First-principles data

Q: What does r²SCAN give for orthorhombic Hg3SnSe2Te2 in Fmm2, no. 42 (cell parameters taken from SnPb3Se2Te2)?
A: The lowest optical phonon at the zone centre (negative if imaginary) is -57.20 cm⁻¹.

Task: estimate the LDA result for rhombohedral Sc2SiSe in R-3m, no. 166.
Answer: density of states within about 0.2 eV of the Fermi level 0.262 states/eV per atom and mean Fermi velocity 4.794 10⁵ m/s

Task: estimate the PBEsol result for monoclinic TaGaSrO5 in C2/c, no. 15.
Answer: static dielectric constant 23.6

Q: What does revTPSS give for rhombohedral Mo2VN3 in R32, no. 155?
A: The volume is 9.6 Å³/atom.

Q: What does HSE06 give for tetragonal CdPt5 in P4/mmm, no. 123?
A: The density of states within about 0.2 eV of the Fermi level is 0.770 states/eV per atom.

Task: estimate the LDA result for triclinic AsCl2Br in P1, no. 1 (6 GPa).
Answer: volume 21.5 Å³/atom

Task: estimate the Stillinger-Weber (force field) result for rhombohedral Hg5S4Te in R3m, no. 160.
Answer: volume 26.6 Å³/atom

Q: What does r²SCAN give for trigonal Ce2BaSe3 in P-3m1, no. 164?
A: The density of states within about 0.2 eV of the Fermi level is 1.608 states/eV per atom, the spin polarisation near the Fermi level is 77.18 % and the largest spin moment on one atom is 1.173 μB.

Task: estimate the r²SCAN result for tetragonal NiZrSi in P4/nmm, no. 129.
Answer: volume 15.1 Å³/atom

Task: estimate the PET-OMat-S (machine-learned potential) result for MnTiF6 in R-3 (on the lattice of MnNiF6) (remark: without LO-TO splitting).
Answer: highest zone-center phonon 618 cm-1

Q: What does r²SCAN give for tetragonal AgNbHf in P4/nmm, no. 129?
A: The lattice constant a is 3.408 Å, the lattice constant c is 9.732 Å, the density is 11.15 g/cm³ and the mean distance to the nearest neighbour is 2.864 Å.

Task: estimate the LDA result for full-Heusler GaCo2Ti ((001)-plane biaxial strain: +3%) (remark: doubtful).
Answer: energy relative to the unstrained cell 11.33 meV/atom and mean in-plane stress, positive in tension 6.662 GPa

Q: What does r²SCAN give for MgGa2Ge in P4/mmm (remark: doubtful: it relaxed to a cell whose proportions differ from the given one's by over 8%)?
A: The resistivity times mean free path, ρλ (mean over directions) is 6.856 10⁻¹⁶ Ω m², the resistivity times mean free path, ρλ (in the basal plane) is 7.835 10⁻¹⁶ Ω m², the resistivity times mean free path, ρλ (along c) is 5.486 10⁻¹⁶ Ω m², the Poisson's ratio (Hill average) is 0.404, the longitudinal speed of sound in a polycrystal is 3.768 km/s and the transverse speed of sound in a polycrystal is 1.511 km/s.

Q: What does r²SCAN give for NiCuIn in F-43m?
A: The density of states within about 0.2 eV of the Fermi level is 0.505 states/eV per atom, the mean Fermi velocity is 7.463 10⁵ m/s, the Drude plasma energy (mean over directions) is 7.120 eV and the resistivity times mean free path, ρλ (mean over directions) is 7.883 10⁻¹⁶ Ω m².

Q: What does r²SCAN give for α-IrV (uniaxially strained by -2.4% along [010])?
A: The density of states within about 0.2 eV of the Fermi level is 0.508 states/eV per atom, the mean Fermi velocity is 3.130 10⁵ m/s, the energy relative to the unstrained cell is 8.061 meV/atom and the uniaxial stress, positive in tension is -7.767 GPa.

Task: estimate the HSE06 result for orthorhombic Al2Ga2As3Sb in Cmm2, no. 35 (uniaxially strained by +1% along [010]).
Answer: calculated band gap 1.10 eV